Crystal, Case, Method, Remark, E_TS relative to the gas-phase reactant [eV]
the reaction Ru(cymene)(tmm)* → Ru(cymene)* + tmm* on Ru(0001) precovered with 5.0 H per nm², "1.59 nm² cell, cymene: p-cymene, tmm: trimethylenemethane", RPBE//rev-vdW-DF2, the search may have missed a lower arrangement of the layer; any barrier to entering the layer is left out; DFT didn't follow the whole path, 1.64
the reaction Ir(CH2CHCHCH2)(Cp)* → Ir(CH2CHCHCH2)* + (Cp)* on Ir(111) precovered with 7.4 O per nm², 1.61 nm² cell, rev-vdW-DF2, this method missed its lab check on clean surfaces' barriers; any barrier to entering the layer is left out; DFT didn't follow the whole path, 0.10